Task: estimate the r2SCAN+U result for Co(VO)2(PO4)2·4H2O [#87].
Answer: size of the bipolar splitting 0.00 eV

Q: What does DFT (r2SCAN) give for sodium copper cobalt fluoride (Na2CuCoF6) [#14]?
A: The size of the bipolar splitting is 0.13 eV.

Q: What does DFT (r2SCAN) give for Co3OF5 [Cm]?
A: The size of the bipolar splitting is 0.85 eV.

Q: What does DFT (r2SCAN) give for cobalt chromium selenide (Co3Cr3Se8) [#166]?
A: The size of the bipolar splitting is 0.13 eV.